Computed values

Compound, System, Theory, Remark, log10 of the uptake selectivity for W(110) over SiO2 (ratio of rates) at 150 °C, log10 of the uptake selectivity for W(110) over SiO2 (ratio of rates) at 250 °C, log10 of the uptake selectivity for W(110) over SiO2 (ratio of rates) at 350 °C
pristine W(110) compared to a-SiO2 with a surface OH density of 4.1 per nm², "initial uptake of triisobutylaluminium with no inhibitor, precursor pressure of 10 Pa", transition-state theory on optB88-vdW//r2SCAN+rVV10 (no better than guessing on published processes), "r2SCAN+rVV10 missed its lab check on sticking probabilities; first steps on ideal surfaces, not a film's selectivity; one patch of a glass that a learned potential made; the slab has a lower form; this approach missed its lab check on selectivity; uptake on W(110) may be too high", 0.0, 0.0, 0.0